Formula; Space group; System; Functional; Remark; Result
tetragonal Al11Ni2TaTi2; P4mm, No. 99; neutral titanium on the nickel site (next to 12 Al), 32-atom cell; PBEsol; -; DOS near EF (about ±0.4 eV) 0.490 states/eV per atom
orthorhombic Hf2N5TiV2; Immm, No. 71; -; LAK; -; DOS near EF (about ±0.4 eV) 0.575 states/eV per atom
triclinic AgCoCuRh; P1, No. 1; -; PBEsol; -; "DOS near EF (about ±0.4 eV) 0.985 states/eV per atom; spin polarisation near the Fermi level -40.78 %; largest on-site spin moment 1.829 μB; excess enthalpy over a mechanical mixture of Cm Co2AgCu and Cm Rh2AgCu -7.707 meV/atom"
monoclinic Al2AsN; Cm, No. 8; -; LDA; -; DOS near EF (about ±0.4 eV) 0.063 states/eV per atom
orthorhombic BaGaMg14; Amm2, No. 38; magnesium-site lithium (site 1 of 7), 1 in 28; PBEsol; -; DOS near EF (about ±0.4 eV) 0.443 states/eV per atom
hexagonal S2Se2TaW; P-6m2, No. 187; neutral vacant selenium site, 24-atom cell; PBE+D3(BJ); doubtful; DOS near EF (about ±0.4 eV) 0.330 states/eV per atom
trigonal HfNbS4; P-3m1, No. 164; neutral vacant sulfur site (next to 3 Hf), 24-atom cell; LDA; -; DOS near EF (about ±0.4 eV) 0.547 states/eV per atom
hexagonal Al2BaP2; P63/mmc, No. 194; phosphorus-site germanium, 25% Ge; PBE; -; DOS near EF (about ±0.4 eV) 0.289 states/eV per atom
tetragonal C2Co6MgTi; P4/mmm, No. 123; neutral titanium on the cobalt site (site 1 of 3), 40-atom cell; PBEsol; -; DOS near EF (about ±0.4 eV) 0.729 states/eV per atom
trigonal MoSTe3V; P3m1, No. 156; neutral vacant tellurium site (site 1 of 3), 24-atom cell; rVV10; -; "DOS near EF (about ±0.4 eV) 0.463 states/eV per atom; net μ_spin per cell 0.082 μB; largest on-site spin moment 0.313 μB"
cubic CuNiSi; F-43m, No. 216; copper-site gold, 1 in 8; r2SCAN; -; DOS near EF (about ±0.4 eV) 0.457 states/eV per atom
trigonal C4NbSi3; P3m1, No. 156; niobium-site tantalum, 1 in 4; PBEsol; -; DOS near EF (about ±0.4 eV) 0.250 states/eV per atom
ZrTaWMoAl12; Pmm2; -; LAK; -; DOS near EF (about ±0.4 eV) 0.240 states/eV per atom
tetragonal Cu2Sb2Sr; P4/nmm, No. 129; antimony-site cadmium (5-fold site), 25% Cd; LDA; -; DOS near EF (about ±0.4 eV) 0.418 states/eV per atom
trigonal Ge4SiSn; P3m1, No. 156; neutral tin on the germanium site (next to 3 Ge and 1 Sn), 24-atom cell; PBE; -; DOS near EF (about ±0.4 eV) 0.064 states/eV per atom
NbW2MoSe8; Imm2; P substituting for Se (site 1 of 4), 6.25% P; PBE+D3(BJ); doubtful; DOS near EF (about ±0.4 eV) 0.370 states/eV per atom